Simulation summary

* Sc3Mn2Ga6 (space group Pnma): r2SCAN meta-GGA mean Bader basin volume (Sc) 11.9 Å³, mean Bader basin volume (Mn) 14.4 Å³, mean Bader basin volume (Ga) 20.0 Å³
* Cl3Cu3H6O6Y (space group P-3m1): r2SCAN+U electrons per atom (filled shells, Y 4d) 1.1, band centre from the valence band top (filled shells, Y 4d) -3.55 eV, electrons per atom (filled shells, Cu 3d) 9.2, band centre from the valence band top (filled shells, Cu 3d) -3.16 eV, electrons per atom (filled shells, O 2p) 5.1, band centre from the valence band top (filled shells, O 2p) -3.82 eV
* K2CeO3 (space group C2/m): r2SCAN meta-GGA theoretical band gap 2.62 eV
* Cl5NaTlY (space group C2/c): r2SCAN+rVV10 mean Bader charge (Na) 0.88 e, mean Bader charge (Tl) 0.79 e, mean Bader charge (Y) 2.19 e, mean Bader charge (Cl) -0.77 e
* Pd4Sn4Sr3 (space group Immm): r2SCAN meta-GGA mean Bader charge (Sr) 1.43 e, mean Bader charge (Pd) -0.89 e, mean Bader charge (Sn) -0.18 e
* orthorhombic CrO3Y: r2SCAN+U shifted to the HSE06 gap refractive index at 589 nm (along a) 2.15, refractive index at 589 nm (along b) 2.12, refractive index at 589 nm (along c) 2.14
* B3H4NO5 (space group C2/c): HSE06 hybrid DFT theoretical band gap 7.68 eV
* AlFeIn2O6 (space group R3): r2SCAN+U electrons per atom (filled shells, Fe 3d) 5.6, band centre from the valence band top (filled shells, Fe 3d) -5.59 eV, electrons per atom (filled shells, In 5s) 0.5, band centre from the valence band top (filled shells, In 5s) -4.85 eV, electrons per atom (filled shells, In 5p) 0.7, band centre from the valence band top (filled shells, In 5p) -3.24 eV
* AuGaInZr (space group Pmmm): r2SCAN meta-GGA elastic constant (C44) 49.5 GPa, elastic constant (C55) 56.1 GPa, elastic constant (C66) 67.3 GPa
* Cl6Cu2K2Mn (space group C2/m): r2SCAN+U+rVV10 electron density of states mass 0.51 m_e, effective density of conduction states at 300 K 9.1e+18 per cm³, distance to the next conduction band of its spin 0.65 eV, hole mass 3.8 m_e, hole density of states mass 5.0 m_e, effective density of valence states at 300 K 2.8e+20 per cm³
* Y2TaC2 (space group C2/c): r2SCAN meta-GGA states at the Fermi level per eV per atom of its element (Y 4d) 0.57, states at the Fermi level per eV per atom of its element (Ta 5d) 0.46, states at the Fermi level per eV per atom of its element (C 2p) 0.080
* Au2Mg3 (space group P-3m1): r2SCAN meta-GGA absorption of a small sphere in water (400 to 700 nm) 17 μm²/μm³, absorption of a small sphere in water (700 to 1350 nm) 5.9 μm²/μm³